crystal	functional	remark	thermochemical threshold energy at 0 K [eV]
the gas-phase dissociative ionization e⁻ + Sc(OAc)3 → Sc(OAc)2⁺ + OAc + 2 e⁻	PBE0-D3(BJ)//ωB97X-D3(BJ)	not checked against measurements	11.06